| Crystal | Symmetry | System | Functional | Remark | Result |
|---|---|---|---|---|---|
| α-Al$_{2}$O$_{3}$ | - | P incorporated on the Al sublattice, 1×10²⁰ cm⁻³ defects in the -2 charge state, P displaced from the lattice site on relaxation, without phonon–carrier scattering | r2SCAN + T-matrix and Boltzmann transport | this method missed its lab check on dopants that give free carriers; the defect's scattering is probably a little low | average phonon-defect scattering rate at 2 THz due to force-constant changes only 2.4 ns⁻¹; average phonon-defect scattering rate at 3 THz due to force-constant changes only 14 ns⁻¹; average phonon-defect scattering rate at 4 THz due to force-constant changes only 78 ns⁻¹; average phonon-defect scattering rate at 6 THz due to force-constant changes only 290 ns⁻¹; average phonon-defect scattering rate at 8 THz due to force-constant changes only 260 ns⁻¹; average phonon-defect scattering rate at 12 THz due to force-constant changes only 240 ns⁻¹ |
| zinc-blende GaAs | F$\bar{4}$3m | Te incorporated on the As sublattice, q = +1, defect density 1×10²⁰ cm⁻³, without phonon-carrier scattering | HSE06 (partly with r2SCAN force constants) + T-matrix and Boltzmann transport | the same calculation in r2SCAN missed its lab check on dopants that give free carriers; the defect's scattering is probably a little low | average phonon-defect scattering rate at 0.5 THz due to force-constant changes only 0.0033 ns⁻¹; average phonon-defect scattering rate at 1 THz due to force-constant changes only 0.072 ns⁻¹; average phonon-defect scattering rate at 1.5 THz due to force-constant changes only 0.84 ns⁻¹; average phonon-defect scattering rate at 2 THz due to force-constant changes only 8.1 ns⁻¹; average phonon-defect scattering rate at 3 THz due to force-constant changes only 9.3 ns⁻¹; average phonon-defect scattering rate at 4 THz due to force-constant changes only 1.3 ns⁻¹ |
| rock-salt MgO | - | Au incorporated on the Mg sublattice, q = -1, defect density 1×10²⁰ cm⁻³, without phonon-carrier scattering | r2SCAN + T-matrix and Boltzmann transport | this method missed its lab check on dopants that give free carriers; the defect's scattering is probably a little low | average phonon-defect scattering rate at 2 THz due to force-constant changes only 1.0 ns⁻¹; average phonon-defect scattering rate at 3 THz due to force-constant changes only 5.3 ns⁻¹; average phonon-defect scattering rate at 4 THz due to force-constant changes only 84 ns⁻¹; average phonon-defect scattering rate at 6 THz due to force-constant changes only 73 ns⁻¹; average phonon-defect scattering rate at 8 THz due to force-constant changes only 130 ns⁻¹; average phonon-defect scattering rate at 12 THz due to force-constant changes only 190 ns⁻¹ |
| ZnInGaO$_{4}$ | R3m | B incorporated on the In sublattice, ordered host, q = 0, B relaxes off-site to an interstitial-like position next to a vacancy, n$_{def}$ = 1 × 10²⁰ cm⁻³ | r2SCAN + T-matrix and Boltzmann transport | this method missed its lab check; the real, disordered material conducts heat much less well | average phonon-defect scattering rate at 0.5 THz due to force-constant changes only 0.11 ns⁻¹; average phonon-defect scattering rate at 1 THz due to force-constant changes only 1.7 ns⁻¹; average phonon-defect scattering rate at 1.5 THz due to force-constant changes only 9.5 ns⁻¹; average phonon-defect scattering rate at 2 THz due to force-constant changes only 31 ns⁻¹; average phonon-defect scattering rate at 3 THz due to force-constant changes only 100 ns⁻¹; average phonon-defect scattering rate at 4 THz due to force-constant changes only 120 ns⁻¹ |
| cubic diamond (C) | - | Si at a substitutional site, defect conc. 1E20/cm³, charge 0 | r2SCAN + T-matrix and Boltzmann transport | this method missed its lab check | average phonon-defect scattering rate at 4 THz due to force-constant changes only 0.065 ns⁻¹; average phonon-defect scattering rate at 6 THz due to force-constant changes only 0.34 ns⁻¹; average phonon-defect scattering rate at 8 THz due to force-constant changes only 1.2 ns⁻¹; average phonon-defect scattering rate at 12 THz due to force-constant changes only 7.3 ns⁻¹; average phonon-defect scattering rate at 16 THz due to force-constant changes only 56 ns⁻¹; average phonon-defect scattering rate at 24 THz due to force-constant changes only 66 ns⁻¹ |
| wurtzite ZnO | P63mc | Ga on Zn's site, charge +1, no free-carrier scattering, 1e20 defects/cm³ | r2SCAN + T-matrix and Boltzmann transport | this method missed its lab check on dopants that give free carriers; the defect's scattering is probably a little low; the longest shear waves are probably too slow | average phonon-defect scattering rate at 0.5 THz due to force-constant changes only 0.0091 ns⁻¹; average phonon-defect scattering rate at 1 THz due to force-constant changes only 0.12 ns⁻¹ |
| 3C-SiC | F$\bar{4}$3m | Mn incorporated on the Si sublattice, defect conc. 1E20/cm3, q = +1, 2 unpaired e⁻, excl. free-carrier scattering | r2SCAN + T-matrix and Boltzmann transport | this method missed its lab check on dopants that give free carriers; the defect's scattering is probably a little low; leaves out scattering by the defect's spin or reorientation | average phonon-defect scattering rate at 2 THz due to force-constant changes only 0.064 ns⁻¹; average phonon-defect scattering rate at 3 THz due to force-constant changes only 0.34 ns⁻¹; average phonon-defect scattering rate at 4 THz due to force-constant changes only 1.1 ns⁻¹; average phonon-defect scattering rate at 6 THz due to force-constant changes only 5.8 ns⁻¹; average phonon-defect scattering rate at 8 THz due to force-constant changes only 34 ns⁻¹; average phonon-defect scattering rate at 12 THz due to force-constant changes only 42 ns⁻¹ |
| monoclinic Ga$_{2}$O$_{3}$ | - | Y incorporated on the Ga sublattice, octahedral Ga position, charge q = 0, defect density 1e20 cm⁻³ | HSE06 (partly with r2SCAN force constants) + T-matrix and Boltzmann transport | the same calculation in r2SCAN missed its lab check | average phonon-defect scattering rate at 1.5 THz due to force-constant changes only 1.3 ns⁻¹; average phonon-defect scattering rate at 2 THz due to force-constant changes only 6.5 ns⁻¹; average phonon-defect scattering rate at 3 THz due to force-constant changes only 68 ns⁻¹; average phonon-defect scattering rate at 4 THz due to force-constant changes only 63 ns⁻¹; average phonon-defect scattering rate at 6 THz due to force-constant changes only 43 ns⁻¹ |
| wurtzite InN | - | Ga incorporated on the In sublattice, defect conc. 1E20/cm³, charge 0 | HSE06 (partly with r2SCAN force constants) + T-matrix and Boltzmann transport | the same calculation in r2SCAN missed its lab check | average phonon-defect scattering rate at 0.5 THz due to force-constant changes only 0.0030 ns⁻¹; average phonon-defect scattering rate at 1 THz due to force-constant changes only 0.050 ns⁻¹; average phonon-defect scattering rate at 1.5 THz due to force-constant changes only 0.28 ns⁻¹; average phonon-defect scattering rate at 2 THz due to force-constant changes only 1.0 ns⁻¹; average phonon-defect scattering rate at 3 THz due to force-constant changes only 15 ns⁻¹; average phonon-defect scattering rate at 4 THz due to force-constant changes only 16 ns⁻¹ |
| zinc-blende InAs | - | Ta incorporated on the In sublattice, q = +2, defect density 1×10²⁰ cm⁻³, without phonon-carrier scattering | r2SCAN + T-matrix and Boltzmann transport | this method missed its lab check on dopants that give free carriers; the defect's scattering is probably a little low; the change in the bonds probably reaches beyond the atoms calculated; the host's gap nearly or wholly closes in this functional | average phonon-defect scattering rate at 0.5 THz due to force-constant changes only 0.12 ns⁻¹; average phonon-defect scattering rate at 1 THz due to force-constant changes only 5.4 ns⁻¹; average phonon-defect scattering rate at 1.5 THz due to force-constant changes only 38 ns⁻¹; average phonon-defect scattering rate at 2 THz due to force-constant changes only 71 ns⁻¹ |
| BN | F$\bar{4}$3m | As incorporated on the B sublattice, charge state +1, 1 unpaired electron, free-carrier scattering neglected, defect concentration 1 × 10²⁰ cm⁻³ | PBEsol (partly with r2SCAN force constants) + T-matrix and Boltzmann transport | the same calculation in r2SCAN missed its lab check on dopants that give free carriers; the defect's scattering is probably a little low; leaves out scattering by the defect's spin or reorientation; from a small supercell, whose images affect the defect strongly | average phonon-defect scattering rate at 3 THz due to force-constant changes only 0.19 ns⁻¹; average phonon-defect scattering rate at 4 THz due to force-constant changes only 0.65 ns⁻¹; average phonon-defect scattering rate at 6 THz due to force-constant changes only 4.1 ns⁻¹; average phonon-defect scattering rate at 8 THz due to force-constant changes only 18 ns⁻¹; average phonon-defect scattering rate at 12 THz due to force-constant changes only 130 ns⁻¹; average phonon-defect scattering rate at 16 THz due to force-constant changes only 110 ns⁻¹ |
| bixbyite In2O3 | Ia-3 | Ti on In's site, C2-symmetric In site, charge +1, no free-carrier scattering, 1e20 defects/cm³ | HSE06 (partly with r2SCAN force constants) + T-matrix and Boltzmann transport | the same calculation in r2SCAN missed its lab check on dopants that give free carriers; the defect's scattering is probably a little low | average phonon-defect scattering rate at 0.5 THz due to force-constant changes only 0.0079 ns⁻¹; average phonon-defect scattering rate at 1 THz due to force-constant changes only 0.14 ns⁻¹; average phonon-defect scattering rate at 1.5 THz due to force-constant changes only 0.81 ns⁻¹; average phonon-defect scattering rate at 2 THz due to force-constant changes only 3.1 ns⁻¹; average phonon-defect scattering rate at 3 THz due to force-constant changes only 23 ns⁻¹; average phonon-defect scattering rate at 4 THz due to force-constant changes only 36 ns⁻¹ |
| 2H-AlN | - | interstitial Fe, defect conc. 1E20/cm3, q = +1, 3 unpaired e⁻, excl. free-carrier scattering | r2SCAN + T-matrix and Boltzmann transport | this method missed its lab check on dopants that give free carriers; the defect's scattering is probably a little low; leaves out scattering by the defect's spin or reorientation | average phonon-defect scattering rate at 2 THz due to force-constant changes only 0.22 ns⁻¹; average phonon-defect scattering rate at 3 THz due to force-constant changes only 1.3 ns⁻¹; average phonon-defect scattering rate at 4 THz due to force-constant changes only 5.0 ns⁻¹; average phonon-defect scattering rate at 6 THz due to force-constant changes only 55 ns⁻¹; average phonon-defect scattering rate at 8 THz due to force-constant changes only 110 ns⁻¹; average phonon-defect scattering rate at 12 THz due to force-constant changes only 150 ns⁻¹ |
| alpha-BeO | - | As incorporated on the O sublattice, q = -1, defect density 1×10²⁰ cm⁻³, without phonon-carrier scattering | PBEsol (partly with r2SCAN force constants) + T-matrix and Boltzmann transport | the same calculation in r2SCAN missed its lab check on dopants that give free carriers; the defect's scattering is probably a little low; the change in the bonds probably reaches beyond the atoms calculated | average phonon-defect scattering rate at 3 THz due to force-constant changes only 0.94 ns⁻¹; average phonon-defect scattering rate at 4 THz due to force-constant changes only 3.5 ns⁻¹; average phonon-defect scattering rate at 6 THz due to force-constant changes only 31 ns⁻¹; average phonon-defect scattering rate at 8 THz due to force-constant changes only 110 ns⁻¹; average phonon-defect scattering rate at 12 THz due to force-constant changes only 130 ns⁻¹; average phonon-defect scattering rate at 16 THz due to force-constant changes only 110 ns⁻¹ |
| monoclinic HfO$_{2}$ | - | vanadium incorporated on the Hf sublattice, q = +1, defect density 1×10²⁰ cm⁻³, without phonon-carrier scattering | PBEsol (partly with r2SCAN force constants) + T-matrix and Boltzmann transport | the same calculation in r2SCAN missed its lab check on dopants that give free carriers; the defect's scattering is probably a little low; the host's anharmonic force constants fit less well than usual | average phonon-defect scattering rate at 1.5 THz due to force-constant changes only 3.1 ns⁻¹; average phonon-defect scattering rate at 2 THz due to force-constant changes only 19 ns⁻¹; average phonon-defect scattering rate at 3 THz due to force-constant changes only 68 ns⁻¹; average phonon-defect scattering rate at 4 THz due to force-constant changes only 57 ns⁻¹; average phonon-defect scattering rate at 6 THz due to force-constant changes only 73 ns⁻¹; average phonon-defect scattering rate at 8 THz due to force-constant changes only 110 ns⁻¹ |
| cubic BAs | F-43m | Mg on B's site, charge -1, no free-carrier scattering, 1e20 defects/cm³ | HSE06 (partly with r2SCAN force constants) + T-matrix and Boltzmann transport | the same calculation in r2SCAN missed its lab check on dopants that give free carriers | average phonon-defect scattering rate at 1.5 THz due to force-constant changes only 0.63 ns⁻¹; average phonon-defect scattering rate at 2 THz due to force-constant changes only 2.4 ns⁻¹; average phonon-defect scattering rate at 3 THz due to force-constant changes only 48 ns⁻¹; average phonon-defect scattering rate at 4 THz due to force-constant changes only 130 ns⁻¹; average phonon-defect scattering rate at 6 THz due to force-constant changes only 82 ns⁻¹; average phonon-defect scattering rate at 8 THz due to force-constant changes only 59 ns⁻¹ |